Cu2CoIrS4 (space group Pm, monoclinic) by PBEsol => cell volume per atom 16.8 Å³ per atom
PbGeP2O8 (space group C2/c, monoclinic), neutral Pb_P, periodic cell with 48 atoms by DD-r2SCANH => calculated highest occupied to lowest unoccupied eigenvalue gap 3.006 eV, cell spin magnetic moment 1 μ_B, largest atomic spin magnetic moment 0.574 μ_B
Sc2Zn2Sn (space group P4/mbm, tetragonal), (1 0 0) slab, thickness t = 6.8 Å by HSE06 => electronic density of states near the Fermi level (within about 0.2 eV) 0.529 states/eV per atom
NpCuPO (space group P4/nmm, tetragonal), neutral V_Np, relative to the pure elements, supercell of 32 atoms by r2SCAN (remark: doubtful: it includes the strain energy of another functional's geometry) => defect formation energy 5.59 eV
Zn3PBrI2 (space group Pm), Se substituting for P, 1 in 4 by PET-OMat-S (machine-learned potential) => ΔE_sub 0.07 eV
SrMgSc2Au4 (space group R-3m, rhombohedral), Ti_Sc, on 1 of 8 sublattice sites by MACE-MPA-0 (machine-learned potential) => ΔE_sub 1.05 eV
TeSe3O8 (space group Pm) by HSE06+D3 => mean nearest-neighbour (NN) distance of tellurium for a coordination number of 3 1.903 Å
hcp aluminium (space group P6_3/mmc, hexagonal), Pb_Al, on 1 of 48 sublattice sites by HSE06 => electronic density of states near the Fermi level (within about 0.4 eV) 0.399 states/eV per atom
RbBrCl2 (space group R-3m, rhombohedral), Te_Br, on 1 of 12 sublattice sites by SevenNet-0 (machine-learned potential) => ΔE_sub 0.40 eV
Sr3Sn2GeF18 (space group Immm, orthorhombic) by r2SCAN => cell volume per atom 20.3 Å³ per atom
Sr3Zn3CdIn2Ga6 (space group C2, monoclinic) by PBEsol (remark: doubtful) => mixing energy relative to SrZnInGa2 and SrZnCdGa2 in the Imm2 structure -0.068 meV per atom
Ba8Pd3Cu (space group R-3m, rhombohedral), neutral V_Ba (next to 3 Pd), relative to the pure elements, supercell of 24 atoms by r2SCAN => defect formation energy 2.06 eV
HoNi4Au (space group F-43m, cubic), Fe_Ni, 25% Fe doping by PBEsol => a 6.898 Å, mean dopant–neighbour distance over the 6 closest atoms 2.418 Å
Sn2GeTe4 (space group P-1), Al substituting for Sn, 1 in 10 by SOGGA => electronic density of states near the Fermi level (within about 0.4 eV) 0.386 states/eV per atom
ilmenite-type zinc metatitanate, Ir_Ti, 12.5% Ir doping by optB88-vdW => cell spin magnetic moment 0.999 μ_B, largest atomic spin magnetic moment 0.574 μ_B
CoPtCu4 (space group P-3m1, trigonal), (10-10) slab, thickness t = 6.7 Å by PBEsol => work function 4.89 eV
H2HgNCl (space group Pmma, orthorhombic), isolated sheet, 2 monolayers by r2SCAN+D3(BJ) => calculated minimum direct band gap 1.919 eV
Na2SiTeO6 (space group R3, rhombohedral), Ta_Te, on 1 of 4 sublattice sites by HSE06 (remark: doubtful: two programs disagree under PBEsol) => ΔE_sub -3.90 eV
Co3PtNi2 (space group I4_1/amd, tetragonal), (0 0 1) slab, thickness t = 5.3 Å by PBEsol => electronic density of states near the Fermi level (within about 0.2 eV) 1.594 states/eV per atom, DOS spin polarization near E_F -76.36 %, largest atomic spin magnetic moment 1.989 μ_B
MnCoPt2Ni2 (space group P2/m, monoclinic), (0 0 1) slab, thickness t = 6.3 Å by r2SCAN => average nearest-neighbor distance ⟨d_NN⟩ 2.558 Å, z_max − z_min of the slab's atomic positions 4.179 Å, minimum atomic pair distance r_min 2.547 Å
Mg3CdF8 (space group Cmmm), neutral Mg vacancy (site 1 of 2), 24-atom cell by r2SCAN => cell spin magnetic moment 2 μ_B, largest atomic spin magnetic moment 0.284 μ_B
Au3InSb2 (space group I4/mmm, tetragonal), (1 0 0) slab, thickness t = 7.9 Å by N12-SX => work function 4.50 eV
Sc4AsSe4 (space group I4/m), (110) surface, 12.0 Å film by vdW-DF-cx => calculated bandgap 0.00 eV
IrGe4 (space group Ccce, orthorhombic), (0 0 1) slab, thickness t = 11.4 Å by r2SCAN+SOC => work function 4.50 eV